* amorphous In-Ga-Zn oxide (In:Ga:Zn = 2:2:1), O atom (bonded to 2 In and 1 Ga; 2.74 Å from the defect) at interstitial H (charge -1; as a hydroxyl; nearest metals Zn at 2.5 Å, In at 2.6 Å, In at 2.6 Å, Zn at 2.9 Å and Ga at 3.0 Å): LAK on r2SCAN geometries (remark: such values missed their lab check; a learned potential made the glass; metals trap two of the electrons, and in HSE06 such forms are almost never as stable as charge +1; includes a lasting rearrangement of the glass) ¹⁷O C_Q 4.68 MHz
* amorphous In-Ga-Zn oxide (In:Ga:Zn = 2:1:3), O atom (bonded to 1 In, 1 Ga and 1 Zn; 2.65 Å from the defect) at an O vacancy (charge +2; the missing O was bonded to 1 In, 1 Ga and 2 Zn; nearest metals Zn at 2.1 Å, Zn at 2.2 Å, In at 2.4 Å, Ga at 2.5 Å and In at 3.0 Å): LAK on r2SCAN geometries (remark: such values missed their lab check; a learned potential made the glass) ¹⁷O C_Q 6.18 MHz
* amorphous In-Ga oxide (In:Ga = 3:1), O atom (bonded to 3 In and 1 Ga; 3.02 Å from the defect) at an O vacancy holding one H (charge +1; as H on metal; the missing O was bonded to 3 In and 1 Ga; nearest metals In at 2.1 Å, In at 2.4 Å, In at 2.5 Å, Ga at 3.2 Å and Ga at 3.4 Å): LAK on r2SCAN geometries (remark: such values missed their lab check; a learned potential made the glass; includes a lasting rearrangement of the glass) ¹⁷O C_Q -2.81 MHz
* amorphous InGaZnO4 (cooled at 3 K/ps), O atom (bonded to 1 In, 1 Ga and 1 Zn at 1.89 to 2.16 Å), defect-free, quenched sample 8: r2SCAN with semicore states (remark: such values missed their lab check; a learned potential made the glass; the sign means little, as η is near 1) ¹⁷O C_Q 4.08 MHz
* amorphous In-Ga-Zn oxide (In:Ga:Zn = 5:1:3), O atom (bonded to 1 In and 3 Zn; 2.61 Å from the defect) at an O vacancy holding two H (charge 0; as two H on metals; the missing O was bonded to 3 In and 1 Zn; nearest metals In at 2.0 Å, In at 2.5 Å, Zn at 2.5 Å, In at 2.7 Å and In at 2.8 Å): r²SCAN (remark: such values missed their lab check; a learned potential made the glass; includes a lasting rearrangement of the glass) ¹⁷O C_Q -2.67 MHz, quadrupolar asymmetry 0.63
* a-InGaZnO (In:Ga:Zn = 1:4:1), O atom (bonded to 1 In and 2 Ga; 3.60 Å from the defect) at interstitial H (charge -1; as H on metal; nearest metals Zn at 1.6 Å, Ga at 1.8 Å, Ga at 2.7 Å, Ga at 3.4 Å and Ga at 3.4 Å): HSE06 on r2SCAN geometries (remark: such values missed their lab check; a learned potential made the glass; usually not the lowest form at this charge) ¹⁷O C_Q 4.13 MHz
* gallium zinc oxide (amorphous, 2 Ga per 1 Zn), O atom (bonded to 2 Ga and 1 Zn; 3.98 Å from the defect) at interstitial H (charge +1; as a hydroxyl; nearest metals Zn at 2.3 Å, Ga at 2.4 Å, Zn at 2.6 Å, Zn at 2.8 Å and Ga at 3.1 Å): r²SCAN (remark: such values missed their lab check; a learned potential made the glass) ¹⁷O C_Q 5.53 MHz, quadrupolar asymmetry 0.48
* indium gallium oxide (amorphous, 1 In per 2 Ga), O atom (bonded to 1 In and 2 Ga at 1.81 to 2.13 Å) (the higher in coupling of 2 such), defect-free, quenched sample 1: r²SCAN (remark: such values missed their lab check; a learned potential made the glass) ¹⁷O C_Q 4.56 MHz, quadrupolar asymmetry 0.48
* amorphous form of In2O3, O atom (bonded to 4 In at 2.15 to 2.17 Å), defect-free, quenched sample 4: LAK on r2SCAN geometries (remark: such values missed their lab check; a learned potential made the glass) ¹⁷O C_Q -1.82 MHz
* amorphous In-Ga-Zn oxide (In:Ga:Zn = 4:2:3), O atom (bonded to 2 In and 2 Zn; 3.02 Å from the defect) at an O vacancy holding one H (charge +1; as H on metal; the missing O was bonded to 2 In and 1 Ga; nearest metals Ga at 1.6 Å, In at 2.1 Å, In at 2.9 Å, In at 3.1 Å and Ga at 3.2 Å): HSE06 on r2SCAN geometries (remark: such values missed their lab check; a learned potential made the glass) ¹⁷O C_Q -3.55 MHz
* a-InGaZnO (In:Ga:Zn = 3:1:1), O atom (bonded to 3 In and 1 Zn; 2.77 Å from the defect) at an O vacancy holding two H (charge 0; as two H on metals; the missing O was bonded to 2 In and 2 Zn; nearest metals Zn at 1.9 Å, In at 2.2 Å, Zn at 2.5 Å, In at 2.5 Å and Zn at 3.0 Å): HSE06 on r2SCAN geometries (remark: such values missed their lab check; a learned potential made the glass) ¹⁷O C_Q 2.33 MHz
* a-InGaZnO (In:Ga:Zn = 1:2:1), O atom (of a hydroxyl; neighbours Ga at 1.81 Å (which has 4 O), In at 2.09 Å (5 O); H at 1.025 Å; 1.02 Å from the defect) at an O vacancy holding two H (charge +2; as one H on metal and a hydroxyl; the missing O was bonded to 1 Ga and 3 Zn; nearest metals Zn at 1.8 Å, Zn at 1.9 Å, Zn at 2.1 Å, Ga at 2.4 Å and In at 3.4 Å): r²SCAN (remark: such values missed their lab check; a learned potential made the glass) ¹⁷O C_Q 6.07 MHz, quadrupolar asymmetry 0.26
* a-InGaZnO (In:Ga:Zn = 1:3:6), O atom (bonded to 2 Ga and 1 Zn at 1.79 to 2.08 Å), defect-free, quenched sample 2: r²SCAN (remark: such values missed their lab check; a learned potential made the glass) ¹⁷O C_Q 5.11 MHz, quadrupolar asymmetry 0.57
* indium gallium oxide (amorphous, 2 In per 1 Ga), O atom (bonded to 1 In and 2 Ga; 3.31 Å from the defect) at an O vacancy (charge +2; the missing O was bonded to 2 In and 2 Ga; nearest metals Ga at 2.2 Å, In at 2.6 Å, In at 2.7 Å, Ga at 2.7 Å and Ga at 3.4 Å): LAK on r2SCAN geometries (remark: such values missed their lab check; a learned potential made the glass) ¹⁷O C_Q 3.88 MHz
* a-InGaZnO (In:Ga:Zn = 1:3:2), O atom (bonded to 3 Ga at 1.83 to 2.04 Å), defect-free, quenched sample 3: LAK on r2SCAN geometries (remark: such values missed their lab check; a learned potential made the glass) ¹⁷O C_Q 4.18 MHz
* indium gallium oxide (amorphous, 1 In per 1 Ga), O atom (bonded to 3 In and 1 Ga at 1.94 to 2.44 Å), defect-free, quenched sample 2: r²SCAN (remark: such values missed their lab check; a learned potential made the glass) ¹⁷O C_Q 3.62 MHz, quadrupolar asymmetry 0.88
* amorphous In-Ga-Zn oxide (In:Ga:Zn = 1:1:2), O atom (bonded to 1 In, 1 Ga and 2 Zn; 3.03 Å from the defect) at an O vacancy holding two H (charge 0; as two H on metals; the missing O was bonded to 2 In and 2 Zn; nearest metals Zn at 2.1 Å, Zn at 2.2 Å, In at 2.2 Å, In at 2.5 Å and Zn at 3.5 Å): LAK on r2SCAN geometries (remark: such values missed their lab check; a learned potential made the glass) ¹⁷O C_Q 3.62 MHz
* gallium zinc oxide (amorphous, 5 Ga per 1 Zn), O atom (bonded to 3 Ga; 2.50 Å from the defect) at an O vacancy holding two H (charge 0; as two H on metals; the missing O was bonded to 3 Ga; nearest metals Ga at 1.6 Å, Ga at 2.0 Å, Ga at 2.1 Å, Ga at 3.5 Å and Ga at 3.5 Å): HSE06 on r2SCAN geometries (remark: such values missed their lab check; a learned potential made the glass) ¹⁷O C_Q 5.73 MHz
* indium zinc oxide (amorphous, 5 In per 1 Zn), O atom (bonded to 3 In; 2.99 Å from the defect) at interstitial H (charge -1; as a hydroxyl; nearest metals In at 2.4 Å, In at 2.7 Å, In at 2.7 Å, In at 2.7 Å and In at 2.8 Å): LAK on r2SCAN geometries (remark: such values missed their lab check; a learned potential made the glass; it may ionize in a larger cell; metals trap two of the electrons, and in HSE06 such forms are almost never as stable as charge +1) ¹⁷O C_Q 4.80 MHz
* a-InGaZnO (In:Ga:Zn = 2:1:2), O atom (bonded to 1 In, 1 Ga and 1 Zn at 1.88 to 2.09 Å), defect-free, quenched sample 1: r2SCAN with semicore states (remark: such values missed their lab check; a learned potential made the glass) ¹⁷O C_Q 4.30 MHz
* amorphous In-Ga-Zn oxide (In:Ga:Zn = 5:1:6), O atom (bonded to 1 In and 3 Zn; 3.13 Å from the defect) at an O vacancy (charge 0; the missing O was bonded to 1 In, 1 Ga and 1 Zn; nearest metals Zn at 1.5 Å, Ga at 1.7 Å, In at 2.7 Å, Zn at 3.2 Å and Zn at 3.4 Å): LAK on r2SCAN geometries (remark: such values missed their lab check; a learned potential made the glass; it may ionize in a larger cell) ¹⁷O C_Q 2.00 MHz
* amorphous Ga-Zn oxide (Ga:Zn = 1:2), O atom (bonded to 1 Ga and 3 Zn at 1.84 to 2.30 Å), defect-free, quenched sample 2: r²SCAN (remark: such values missed their lab check; a learned potential made the glass) ¹⁷O C_Q -2.63 MHz, quadrupolar asymmetry 0.61
* indium zinc oxide (amorphous, 1 In per 2 Zn), O atom (bonded to 1 In and 3 Zn at 1.93 to 2.14 Å), defect-free, quenched sample 2: r2SCAN with semicore states (remark: such values missed their lab check; a learned potential made the glass) ¹⁷O C_Q 3.02 MHz
* a-InGaZnO (In:Ga:Zn = 3:1:2), O atom (bonded to 2 In and 2 Zn; 3.54 Å from the defect) at an O vacancy holding one H (charge +1; as H on metal; the missing O was bonded to 3 In; nearest metals In at 2.0 Å, In at 2.3 Å, In at 2.5 Å, Zn at 3.6 Å and In at 3.7 Å): HSE06 on r2SCAN geometries (remark: such values missed their lab check; a learned potential made the glass) ¹⁷O C_Q 3.71 MHz
* amorphous In-Ga-Zn oxide (In:Ga:Zn = 2:1:1), O atom (bonded to 1 In, 2 Ga and 1 Zn at 1.91 to 2.28 Å), defect-free, quenched sample 2: HSE06 on r2SCAN geometries (remark: such values missed their lab check; a learned potential made the glass; the sign means little, as η is near 1) ¹⁷O C_Q -1.59 MHz